First-principles data

Calculations on PtZr2S3Se3 (R3) with LDA yield a formation energy of -1.10 eV per atom.

With SevenNet-0 (machine-learned potential), we obtain for MnFe3Se4 (manganese iron selenide) (P-42m, No. 111) a formation energy of -0.19 eV per atom.

With HSE06, we obtain for the Li-Ac-Bi compound Li3AcBi2 (P-3m1, No. 164) a formation energy of -0.88 eV per atom.

With PBEsol, we obtain for Ni4S (nickel sulfide) (P-42_1c, No. 114) a formation energy of -0.21 eV per atom.

Calculations on La2Pd4Sn3Si (P-4m2) with SevenNet-0 (machine-learned potential) yield a formation energy of -0.82 eV per atom.

Calculations on Al4 As4 Ga1 In1 Sb2 (C2/m, No. 12) with vdW-DF-cx (remark: doubtful: it includes the strain energy of another functional's geometry) yield a formation energy of -0.11 eV per atom.

Calculations on ordered In0.2Ga0.2Al0.6Sb (Cm, No. 8) with PET-OMat-S+D3(BJ) (machine-learned potential) yield a formation energy of -0.05 eV per atom.

With LDA, we obtain for Sc5InN6 (P4/mmm) (remark: doubtful: it includes the strain energy of another functional's geometry) a formation energy of -1.89 eV per atom.